DFT results

formula; space group; method; remark; energy of mixing from Ag3AuSe2 and Ag3AuTe2 in the R32 structure [meV/atom]
ordered Ag₃AuTe₁.₅Se₀.₅; R3; mBEEF; doubtful: it includes the strain energy of another functional's geometry; -2.539